{"compound": "O-covered Ir(111) (0.25 ML, fcc sites, 2×2)", "system": "surface Ir atom (bonded to 9 Ir, and to C of the adsorbate; 1.1 Å below the adsorbate-free surface's top heavy atom) beside reacted ZnEt2 (split into C2H5Zn (on Ir) and C2H5 (on Ir)), adsorption density 0.98 nm⁻²", "method": "PBEsol ΔSCF on r2SCAN+rVV10 geometries", "remark": "its lab check passed, but had no case like this; other products may be lower", "Ir 4f7/2 binding energy (referenced to the Fermi level, calibrated to one measured line) [eV]": 60.32, "ΔE_B(Ir 4f7/2) relative to the substrate line [eV]": -0.49}